Sc2HfIn [P4/mmm], (110) surface, 4.6 Å film by mBEEF → density of states within about 0.2 eV of the Fermi energy 0.993 states/eV per atom
HfNb4N5 [I4/m], (100) surface, 14.1 Å film by hybrid DFT (HSE06) → density of states within about 0.2 eV of the Fermi energy 0.216 states/eV per atom
MgAgBi(001) [P4/nmm], 6.9 Å film by DFT (PBEsol) → density of states within about 0.2 eV of the Fermi energy 0.335 states/eV per atom
CaYRh2 [P4/mmm], (110) surface, 9.5 Å film by hybrid DFT (HSE06) → density of states within about 0.2 eV of the Fermi energy 0.484 states/eV per atom